HSE06 gives the fluorine-aluminum pair (F<sub>N</sub>–Al<sub>Ga</sub>) in wurtzite GaN (charge +1, spin 1/2, about Cs symmetry, nucleus: Ga with 3 N at 1.89 to 1.91 Å, 3.4 Å from the atom with the most spin, mean of 2 alike) (remark: this charge is never the stable one; the isotropic part lacks core polarization) a smallest-magnitude principal value of the ⁶⁹Ga hyperfine tensor of 89.3 MHz, a ⁶⁹Ga A-tensor eigenvalue of intermediate magnitude of 90.3 MHz and a largest-magnitude principal value of the ⁶⁹Ga hyperfine tensor of 132 MHz.